First-principles data

XeF2 adsorbed on bare InP(110), coverage 0.68 per nm², intact / r²SCAN+rVV10 (remark: at best metastable, as a reacted form is lower in r2SCAN+rVV10) / deformation energy of the adsorbate 0.08 eV